Computed values

Calculations on La3LuIn4 (#123) with hybrid DFT (HSE06) yield a density of states within about 0.2 eV of the Fermi energy of 0.336 states/eV per atom.

Calculations on Ru3Ni (Pmm2) (+1.5% biaxial strain in the (001) plane, other dimensions held) with vdW-DF-cx yield a computed band gap of 0.0 eV.

With DFT (r2SCAN), we obtain for Hf3Pt5 (#55) a D_calc of 17.98 g/cm³, an average distance from each atom to its closest neighbor of 2.721 Å, an a of 5.644 Å, a b-axis lattice constant of 10.39 Å, a length of lattice vector c of 4.761 Å and a mean distance between the Pt site and its first-shell neighbors of 2.971 Å.

Calculations on Heusler MnCo2Sn ((111) in-plane biaxial strain of +1.5%, no out-of-plane cell relaxation) with MACE-MPA-0 (machine-learned potential) yield a strain energy E_s of 7.340 meV/atom and a ⟨σ_∥⟩ (tension positive) of 5.609 GPa.

Calculations on Ba2Pb4TiO8 (I4/mmm) with MACE-MPA-0 (machine-learned potential) yield an elastic tensor component C44 of 34.23 GPa, a Voigt-Reuss-Hill Poisson ratio ν_VRH of 0.309, a polycrystalline longitudinal elastic wave velocity v_l of 4.253 km/s, a transverse elastic wave velocity in the polycrystal of 2.235 km/s and a θ_D from elastic constants of 278.9 K.

Calculations on Ni10CuPd (P-6m2) with EAM (force field) yield a minimum optical phonon frequency ω_min at the Γ point (imaginary modes negative) of 30.44 cm-1.

Calculations on YScSb (#139) with N12 yield an incompressibility of 76 GPa.

Calculations on GaBPAs (#25) with hybrid DFT (HSE06) yield a D_calc of 4.636 g/cm³, an average distance from each atom to its closest neighbor of 2.144 Å, an a of 3.540 Å, a b-axis lattice constant of 3.587 Å, a length of lattice vector c of 5.258 Å and a mean bond length between the B site and its 4 nearest neighbours of 2.100 Å.